compound, symmetry, case, method, remark, result
elemental manganese, "R-3m, rhombohedral", -, CHGNet 0.3.0 (machine-learned potential), without LO-TO splitting, top optical phonon 216 cm⁻¹
MgBe5S2Te4, P3m1, +3% uniaxial strain along [0001], PBEsol+D3(BJ), -, volume 20.6 Å³ per atom
CdCuAgSiSe4, "I-4, tetragonal", -, r2SCAN, -, density 5.441 g/cm³; mean distance to the nearest neighbour 2.404 Å; lattice constant a 5.833 Å; lattice constant c 11.27 Å; mean distance from the Si site to its 4 nearest neighbours 2.301 Å
CoMnZrGe, "F-43m, cubic", under biaxial strain of +3% in the (001) plane, SevenNet-0 (machine-learned potential), without LO-TO splitting, top optical phonon 213 cm⁻¹
Ba2SiGeO6, P21, -, LDA, doubtful: it includes the strain energy of another functional's geometry, energy of mixing from BaSiO3 and BaGeO3 in the P212121 structure 4.140 meV/atom
Ni2InF8, C2/m, -, rVV10, not the ground state, density of states within about 0.4 eV of the Fermi level 0.344 states/eV per atom; spin polarisation near the Fermi level 34.92 %; largest spin moment on one atom 1.266 μB
AlV2, "Cmcm, orthorhombic", under biaxial strain of +3% in the (010) plane, PBEsol, -, "density of states within about 0.2 eV of the Fermi level 1.034 states/eV per atom; energy relative to the unstrained cell 13.15 meV/atom; mean in-plane stress, positive in tension 5.000 GPa"
Nb5TaN6, "P-6m2, hexagonal", -, r²SCAN+SOC, -, energy of formation -1.30 eV per atom
MoV2Si2, "P4/mbm, tetragonal", -, HISS, -, density of states within about 0.2 eV of the Fermi level 0.373 states/eV per atom
AuNaF6, "R-3m, rhombohedral", at 1.5 GPa, HSE06, -, lattice constant a 7.388 Å; lattice constant c 6.848 Å; density 5.139 g/cm³; mean distance to the nearest neighbour 1.993 Å; mean distance from the Au site to its 6 nearest neighbours 1.890 Å
AlB3N4, "Cm, monoclinic", -0.8% axial strain in the [100] direction, RS-DDH, -, calculated smallest direct gap 4.809 eV
GaMn2Ti, "Fm-3m, cubic", under biaxial strain of -2.4% in the (001) plane, PBEsol, -, lowest optical phonon at the zone centre (negative if imaginary) 211.7 cm⁻¹
LaInSiSn, "Pmmm, orthorhombic", with the lattice vectors of LaInGaSn, PBEsol, -, calculated band gap 0.00 eV
SnPb2Mg2S5, "R3m, rhombohedral", +2.4% axial strain in the [0001] direction, r2SCAN, without LO-TO splitting, top optical phonon 326 cm⁻¹
Mg2Pd2Al, Immm, -, PBEsol, -, bulk modulus 93 GPa
Cd2Mg2CsP3, "R-3m, rhombohedral", -, r²SCAN+rVV10, -, energy of formation -0.56 eV per atom